r2SCAN ΔSCF on r2SCAN+rVV10 geometries predicts that a surface Ti atom (bonded to 5 N, and to F of the adsorbate; 0.1 Å below the adsorbate-free surface's top heavy atom; one of 2 alike) beside intact adsorbed CH2F2 on pristine TiN (100) facet (θ = 0.86 nm⁻²) (remark: its lab check passed, but had no case like this) has a core-level Ti 2p3/2 binding-energy shift (relative to the substrate's own line) of 0.09 eV, an initial-state part of the Ti 2p3/2 shift (relative to the substrate's own line) of 0.16 eV and a final-state (screening) part of the Ti 2p3/2 shift (relative to the substrate's own line) of -0.07 eV.

PBEsol (partly with r2SCAN force constants) + T-matrix and Boltzmann transport predicts that a Sb atom occupying a Se lattice site in zinc-blende SeZn (defects of charge -1 at 1×10²⁰ cm⁻³, 300 K, single-mode relaxation time approximation, no scattering by free electrons or holes) (remark: the same calculation in r2SCAN missed its lab check on dopants that give free carriers; the defect's scattering is probably a little low; the change in the bonds probably reaches beyond the atoms calculated) has a phonon frequency (below which 50% of the heat is carried) of 1.2 THz and a phonon mean free path (below which 50% of the heat is carried) of 180 nm.

rev-vdW-DF2 gives an ordered monolayer of the carboxylic acid C7HF5O2 (R-COOH → RCOO* + ½ H2, R = pentafluorophenyl) on adsorbate-free RuAl(110) (2.66 molecules/nm², 1 per cell) (remark: not checked against measurements; r2SCAN+rVV10's magnetism here may be an artefact) a reaction energy per molecule (from the uncoated surface and the gas, negative if favourable) of -1.65 eV, a reaction energy per area (from the uncoated surface and the gas, negative if favourable) of -4.4 eV/nm² and a work function of the uncoated surface of 4.94 eV.

DFT-HSE06 gives a pair made of a substitutional S atom and a substitutional Si atom in C [Fd3̄m, cubic] (charge -1, spin 1/2, about Cs symmetry, nucleus: C with 4 C at 1.51 to 1.55 Å, 5.3 Å from the atom with the most spin, mean of 2 alike) an isotropic ¹³C hyperfine coupling a of 21.4 MHz, an axial ¹³C hyperfine coupling b (A∥ = a + 2b) of 1.04 MHz, a net spin on the atom (in its Voronoi cell) of 0.012 electrons, a net s spin on the atom (in its PAW sphere) of 0.003 electrons and a net p spin on the atom (in its PAW sphere) of 0.005 electrons.

DFT-r2SCAN predicts that cleavage along the (112̄0) plane of Mg [P6₃/mmc, hexagonal] (cut across the 1.59 Å interlayer gap) has a density of broken bonds of 42.4 per nm² and a longitudinal elastic stiffness along the plane's normal of 71 GPa.

harmonic transition-state theory on optB88-vdW//rev-vdW-DF2 predicts that SiH₃N(CH₃)₂* splitting into N(CH₃)₂* and SiH₃* on the (112) facet of tetragonal MoSi₂, Si-terminated, with 14.5 F per nm² preadsorbed (1.24 nm² surface supercell) (remark: the same calculation in rev-vdW-DF2 missed its lab check on clean surfaces' barriers; the surface itself rearranges; the layer has a lower arrangement that the search missed; the barrier may be too high, as the path starts above the reactants' lowest state; the layer rearranges into a higher form than its reference, and a lower one may exist; may include a further rebuilding of the surface; may be too fast, as any rise to the separated fragments isn't counted) has a log10 of the forward rate constant in s⁻¹ (200 °C) of -19.4, a log10 of the forward rate constant in s⁻¹ (300 °C) of -14.1 and a log10 of the forward rate constant in s⁻¹ (400 °C) of -10.3.

DFT (LDA) predicts that wurtzite ZnS containing 50 at.% magnesium relative to total cations (zero pressure, one Zn₂₄Mg₂₄S₄₈ SQS) (remark: not checked against measurements) has a longitudinal sound speed along c at open circuit of 6.16 km/s.

r2SCAN-D4/SMD//B3LYP-D4 predicts that silicon oxidation by aqueous H₂O₂ in the cluster approximation (Si-Si bond of Si(SiH₃)(OH)₂-SiH₃) (2 extra explicit H2O, [etchant] = 1 M, multistep oxidation pathway) (remark: this method missed its lab check) has a Gibbs energy of the reactant complex relative to the separated reactants (25 °C) of 12.5 kJ/mol, a Gibbs energy of the first intermediate relative to the separated reactants (adduct, 25 °C) of 63.8 kJ/mol, a Gibbs energy of the second intermediate relative to the separated reactants (adduct, 25 °C) of 37.3 kJ/mol, a Gibbs energy of the third transition state relative to the separated reactants (Si-O forms, Si-Si breaks, O-O breaks and H transfer, 25 °C) of 40.1 kJ/mol and a Gibbs energy of the product complex relative to the separated reactants (25 °C) of -525.3 kJ/mol.

optB88-vdW//rev-vdW-DF2 predicts that the reaction HfHCp(NH)* → HfCp(NH)* + H* on Hf/N-terminated HfN(100) (remark: this method puts whole depositions too far uphill) has a reaction energy (each species adsorbed separately) of 0.69 eV.

RPBE//rev-vdW-DF2 gives Al(C2H5)3 adsorbed on Al-terminated θ-CuAl2(001) precovered with 3.3 (Cp) per nm² (1.83 nm² surface supercell) (remark: a rough estimate, and no saddle; the path's top lies elsewhere) an energy to press the molecule through the layer, relative to the gas of 3.72 eV.

PBEsol (partly with r2SCAN force constants) + T-matrix gives a substitutional W atom in diamond-cubic Ge [Fd3̄m, cubic] (neutral defect with 2 unpaired electrons) (remark: not checked against measurements; leaves out scattering by the defect's spin or reorientation; from a small supercell, whose images affect the defect strongly; the host's gap nearly or wholly closes in this functional) a lowest resonant phonon-scattering frequency (sharp or broad, from the scattering phase shifts) of 1.6 THz.

r2SCAN with a full core hole predicts that an O atom (neighbours Ga at 1.88 Å (which has 5 O), In at 2.03 Å (4 O), In at 2.28 Å (6 O), In at 2.31 Å (6 O); 3.87 Å from the defect) at an O vacancy (charge +2; the missing O was bonded to 2 In and 1 Ga; nearest metals Ga at 2.0 Å, In at 2.0 Å, In at 2.5 Å, In at 3.4 Å and In at 3.4 Å) in amorphous In-Ga mixed oxide with a molar In-to-Ga ratio of 2:1 (smeared by 1 eV, energy axis anchored to the peak position measured for ZnO) (remark: not checked against measurements; a learned potential made the glass) has a peak cross-section of the O K-edge absorption (1st of 4 peaks) of 0.78 Mb, a peak cross-section of the O K-edge absorption (2nd of 4 peaks) of 0.73 Mb, a peak cross-section of the O K-edge absorption (3rd of 4 peaks) of 0.93 Mb and a peak cross-section of the O K-edge absorption (4th of 4 peaks) of 0.64 Mb.